Calculated properties

Compound, Space group, System, Theory, Remark, Surface energy [J/m^2]
Sn4CuCo, "P4/mmm, No. 123", "(101)-oriented surface, t_film = 3.6 Å", DFT (PBEsol), -, 0.7
Nb3Si2, "P4/mbm, No. 127", "(100)-oriented surface, t_film = 6.7 Å", DFT (r2SCAN), -, 2.7
CuIn6Sb2, P-62m, "(10-10) surface, 6.8 Å film", DFT (r2SCAN), -, 0.3
GaTi2N, "R3m, No. 160", "(11-20)-oriented surface, t_film = 5.9 Å", HISS, doubtful: it includes the strain energy of another functional's geometry, 2.2
AuIrTi4, "P4/mmm, No. 123", "(110)-oriented surface, t_film = 6.4 Å", DFT (LDA), doubtful: it includes the strain energy of another functional's geometry, 2.6
InScN2, Pmc21, "(010) surface, 18.3 Å film", PET-OMat-S (machine-learned potential), -, 1.3
AuRhMg2, "P4/mmm, No. 123", "(110)-oriented surface, t_film = 6.9 Å", DFT (PBEsol), -, 1.3
NiPdP, "P4/nmm, No. 129", "(100)-oriented surface, t_film = 7.1 Å", DFT (PBEsol), -, 1.1